Computed values

crystal	space group	system	measured	method	remark	result
trigonal tantalum diboride	P-3m1, #164	Rh replacing Ta (Rh_{Ta}), 1 in every 18 substituted	-	HSE06 hybrid DFT	doubtful: it includes the strain energy of another functional's geometry	energy of substitution 1.3 eV
cubic RhCo3N	Pm-3m, #221	neutral Co antisite on the Rh site (Co_{Rh}), 40-atom simulation cell	-	HSE06 hybrid DFT	-	total spin moment per cell 55.53 Bohr magnetons; maximum local spin moment 2.100 Bohr magnetons
trigonal AuInBi	P3m1, #156	(11-20) facet, 7.0 Å thin film	-	HSE06 hybrid DFT	doubtful	DOS near E_F (about ±0.2 eV) 0.382 states/eV per atom
monoclinic HfZr2TiTe8	P2/m, #10	2D sheet, 2 ML	-	rev-vdW-DF2	-	computed band-gap energy 0.0 eV
Sc3PdCu8	P3m1	-	-	r2SCAN meta-GGA	-	DOS near E_F (about ±0.4 eV) 0.575 states/eV per atom
tetragonal Mg2ZrO4	I4_1/amd, #141	Se replacing O (Se_{O}), 1 in every 16 substituted	-	r2SCAN meta-GGA	-	lattice parameter along the a axis 6.198 Å; lattice parameter c 8.743 Å; mean dopant-site bond length (CN = 4) 2.559 Å; ΔV/V (per-atom volumes) 4.354 %
Hg8STe7	Fmm2	Ag substituting for Hg (site 2 of 4), 1 in 16	-	DFT (PBEsol)	-	energy of substitution 0.4 eV
tetragonal La2Sc4Ge3O2	I4/mmm, #139	C replacing O (C_{O}), 1 in every 6 substituted	-	MACE-MPA-0 (machine-learned potential)	-	energy of substitution 5.6 eV
MgCu2SiS4	Pmn21	Sb substituting for Mg, 1 in 4	undoped MgCu2SiS4 (orthorhombic, Pmn21): band gap = 3.2 eV	DFT (PBEsol)	doubtful	computed widest band gap in the vicinity of the Fermi level 0.592 eV
monoclinic Sn2Ge3Te5	Cm, #8	(010) facet, 8.5 Å thin film	-	HISS	-	computed band-gap energy 1.0 eV
tetragonal Y2CoAl	P4/mmm, #123	(110) facet, 4.8 Å thin film	-	PBEsol+SOC	-	vacuum work function 3.0 eV
rhombohedral La4In3	R-3, #148	(11-20) facet, 14.6 Å thin film	-	HSEsol	doubtful: it includes the strain energy of another functional's geometry	surface energy per unit area 0.8 J m-2
rhombohedral CaZnSbH	R3m, #160	-	-	DFT (PBEsol)	doubtful: the gap is so narrow that the bands may be crossed or inverted	computed band-gap energy 0.1 eV
monoclinic AsP3	Cm, #8	2D sheet, 3 ML	-	HSE06+D3(BJ)	doubtful	ionization potential 6.0 eV
TiV6Mo5	-	(010) slab, parent-cubic {110} orientation, with a thickness of about 13 Å	-	DFT (PBEsol)	-	DOS near E_F (about ±0.2 eV) 1.131 states/eV per atom
hexagonal Zr6ZnSb2	P-62m, #189	(10-10) facet, 6.6 Å thin film	-	HSE06 hybrid DFT	-	computed band-gap energy 0.0 eV
Ca3NbN3	Cmcm	neutral Ca vacancy (4-fold site), 28-atom cell	-	r2SCAN meta-GGA	doubtful: the moment doesn't fit the electron count, so bands are partly filled on this k-mesh	total spin moment per cell 0.667 Bohr magnetons; maximum local spin moment 0.079 Bohr magnetons
tetragonal HfZrBi	I4mm, #107	(110) facet, 7.9 Å thin film	-	r2SCAN meta-GGA	-	DOS near E_F (about ±0.2 eV) 1.091 states/eV per atom
orthorhombic Sr2MnPt7P3	F222, #22	Sb replacing P (Sb_{P}) (4-fold site), 1 in every 6 substituted	-	PBEsol+DMFT	-	maximum dynamically screened moment of a d shell in the paramagnetic state 4.188 Bohr magnetons; max. d-shell μ_inst 4.258 Bohr magnetons
La2Zn4SnGe3	P-4m2	neutral Ge vacancy (5-fold site), 30-atom cell, from the pure elements	-	PET-MAD-S 1.6 (machine-learned potential)	-	formation energy 0.4 eV
rhombohedral Rb2CdSnCl6	R-3, #148	(10-10) facet, 8.7 Å thin film	-	DFT (PBEsol)	-	ionization potential 6.2 eV
orthorhombic FrY2F7	Cmmm, #65	S replacing F (S_{F}) (site 2 of 3), 1 in every 21 substituted	-	DFT (PBEsol)	-	computed widest band gap in the vicinity of the Fermi level 4.166 eV; computed E_LUMO − E_HOMO 0.664 eV
trigonal Eu2H3Br	P-3m1, #164	(11-20) facet, 4.0 Å thin film	-	HSE06 hybrid DFT	-	E_vac − E_CBM 1.5 eV
rhombohedral Sr3MgAl8	R3m, #160	Sn replacing Al (Sn_{Al}) (site 2 of 4), 1 in every 32 substituted	-	OFR2	doubtful	DOS near E_F (about ±0.4 eV) 0.529 states/eV per atom